DFT (LDA) predicts that orthorhombic lead hafnium zirconium oxide Pb₃HfZr₂O₉ (Cmmm) has a density of 9.018 g/cm³, a mean distance to the nearest neighbour of 2.162 Å, a lattice constant a of 5.796 Å, a lattice constant b of 17.54 Å, a lattice constant c of 4.081 Å and a mean distance from the Zr site to its 6 nearest neighbours of 2.059 Å.
rSCAN predicts that hexagonal AgCu₂Sn intermetallic (P6̄m2) (+0.8% biaxial strain in the (0001) plane) has a density of states within about 0.2 eV of the Fermi level of 0.397 states/eV per atom and a mean Fermi velocity of 9.745 10⁵ m/s.
DFT (LDA) predicts that tetragonal CrTiCN (P4/mmm) (-2% uniaxial strain along [100]) (remark: not the ground state) has a density of states within about 0.2 eV of the Fermi level of 0.843 states/eV per atom, a mean Fermi velocity of 3.001 10⁵ m/s, a spin polarisation near the Fermi level of 40.53 %, a largest spin moment on one atom of 1.252 μB, an energy relative to the unstrained cell of 4.443 meV/atom and a uniaxial stress, positive in tension of -7.665 GPa.
DFT (r2SCAN) gives IrNi2Cu2 (R-3m) (remark: doubtful: it includes the strain energy of another functional's geometry) a formation energy of 0.06 eV per atom.
DFT-PBE predicts that fcc Ni (spins alternating (001) planes) (remark: doubtful: it includes the strain energy of another functional's geometry) has an energy relative to the ferromagnetic start of 57.11 meV per Ni atom.
MACE-MPA-0 (machine-learned potential) predicts that monoclinic yttrium indium gallium nitride Y₆InGaN₈ (C2/m) (+1.6% uniaxial strain along [010]) has an energy relative to the unstrained cell of 1.872 meV/atom and a uniaxial stress, positive in tension of 2.651 GPa.
DFT (LDA) gives tetragonal magnesium cobalt nickel carbide MgCoNi₂C (P4/mmm) a formation energy of -0.19 eV per atom.
PET-OMat-S (machine-learned potential) gives zincblende CdSe (+3% uniaxial strain along [001]) an energy relative to the unstrained cell of 2.321 meV/atom and a uniaxial stress, positive in tension of 0.850 GPa.
DFT (LDA) gives trigonal NiP₂O₆ (P3̄1m) (remark: not the ground state) a computed band gap of 1.03 eV.
DFT-PBE predicts that tetragonal ordered Hf₀.₅Zr₀.₅Si (P4/mmm) has a volume of 19.4 Å³ per atom.
DFT (LDA) gives InGa4P4Sb (R3m) (on the lattice of InGa4As4Sb) a computed band gap of 0.00 eV.
PET-OMAD-S (machine-learned potential) predicts that tetragonal barium indium vanadium oxide Ba₂InVO₆ (P4/mmm) has an elastic constant C44 of 72.68 GPa.